Computed values

* (001)-oriented Cr$_2$Rh$_3$Pt$_4$ surface [#12], 7.6 Å thick film: r2SCAN+rVV10 (remark: not the ground state; doubtful) density of states within about 0.2 eV of the Fermi level 1.165 states/eV per atom, spin polarisation near the Fermi level 44.85 %, largest spin moment on one atom 3.214 μB
* (11$\bar{2}$0)-oriented Hf$_4$GeC$_2$P surface [#187], 8.3 Å thick film: r2SCAN meta-GGA density of states within about 0.2 eV of the Fermi level 0.330 states/eV per atom
* HfAgZn [P-6m2], (11-20) surface, 4.5 Å film: DFT (PBEsol) density of states within about 0.2 eV of the Fermi level 0.788 states/eV per atom
* (10$\bar{1}$0)-oriented TiPd$_2$In surface [#194], 3.8 Å thick film: HSE06 hybrid DFT density of states within about 0.2 eV of the Fermi level 0.775 states/eV per atom
* BaGdO3 [R-3c]: r2SCAN meta-GGA density of states within about 0.2 eV of the Fermi level 0.301 states/eV per atom, spin polarisation near the Fermi level 99.98 %, largest spin moment on one atom 6.708 μB
* Ag3Cu2Al3 [P3m1], (11-20) surface, 4.3 Å film: DFT (PBEsol) (remark: doubtful) density of states within about 0.2 eV of the Fermi level 0.392 states/eV per atom
* (100)-oriented TaNb$_7$ surface [#139], 9.2 Å thick film: DFT (PBEsol) density of states within about 0.2 eV of the Fermi level 1.290 states/eV per atom
* (110)-oriented AuAg$_4$Zn$_4$ surface [#139], 18.6 Å thick film: SCAN+rVV10 density of states within about 0.2 eV of the Fermi level 0.288 states/eV per atom
* FePt$_5$ [#189]: HSE06 hybrid DFT density of states within about 0.2 eV of the Fermi level 0.474 states/eV per atom, spin polarisation near the Fermi level -49.40 %, largest spin moment on one atom 3.792 μB
* V4WRu [Cmmm]: optB88-vdW density of states within about 0.2 eV of the Fermi level 0.529 states/eV per atom
* WCrO4 [Cmmm], (010) surface, 10.0 Å film: r2SCAN meta-GGA (remark: not the ground state) density of states within about 0.2 eV of the Fermi level 0.318 states/eV per atom, spin polarisation near the Fermi level 44.26 %, largest spin moment on one atom 2.655 μB
* In5Sn6 [C2/m], (110) surface, 10.8 Å film: SOGGA density of states within about 0.2 eV of the Fermi level 0.448 states/eV per atom
* (10$\bar{1}$1)-oriented Ti$_2$V$_2$W$_3$ surface [#166], 3.7 Å thick film: HSE06 hybrid DFT density of states within about 0.2 eV of the Fermi level 1.191 states/eV per atom
* (11$\bar{2}$0)-oriented FePd$_3$ surface [#166], 8.2 Å thick film: r2SCAN meta-GGA density of states within about 0.2 eV of the Fermi level 0.739 states/eV per atom, spin polarisation near the Fermi level -52.37 %, largest spin moment on one atom 3.414 μB
* HfNb6Mo2, (001) film, about 9 Å thick (on the ordered crystal's own axes), with V for the outermost Nb: DFT (PBEsol) density of states within about 0.2 eV of the Fermi level 1.208 states/eV per atom
* ScTe$_4$ [#124]: HSE06 hybrid DFT density of states within about 0.2 eV of the Fermi level 0.291 states/eV per atom
* (100)-oriented Co$_3$Si surface [#59], 4.0 Å thick film: r2SCAN+rVV10 density of states within about 0.2 eV of the Fermi level 0.842 states/eV per atom, spin polarisation near the Fermi level -39.95 %, largest spin moment on one atom 1.919 μB
* Ti2IrO5 [C2/m], (100) surface, 9.6 Å film: DFT (PBEsol) density of states within about 0.2 eV of the Fermi level 0.282 states/eV per atom, largest spin moment on one atom 0.000 μB
* Hf2NiCu3Ga2 [P3m1], (11-20) surface, 8.2 Å film: r2SCAN meta-GGA density of states within about 0.2 eV of the Fermi level 0.684 states/eV per atom
* (001)-oriented Cr$_3$Co surface [#63], 8.0 Å thick film: DFT (PBEsol) (remark: doubtful) density of states within about 0.2 eV of the Fermi level 1.259 states/eV per atom, spin polarisation near the Fermi level 30.80 %, largest spin moment on one atom 1.321 μB
* (11$\bar{2}$0)-oriented Zr$_4$C$_3$P surface [#166], 5.1 Å thick film: vdW-DF-cx density of states within about 0.2 eV of the Fermi level 0.512 states/eV per atom
* ZrTiN [Pmmn], (010) surface, 10.3 Å film: HSE06 hybrid DFT density of states within about 0.2 eV of the Fermi level 0.526 states/eV per atom
* SrCa$_2$Zn$_2$ [#65]: HSE06 hybrid DFT density of states within about 0.2 eV of the Fermi level 0.657 states/eV per atom
* (101)-oriented diiron silicide surface [#123], 10.5 Å thick film: r2SCAN meta-GGA density of states within about 0.2 eV of the Fermi level 0.625 states/eV per atom, spin polarisation near the Fermi level -25.80 %, largest spin moment on one atom 2.900 μB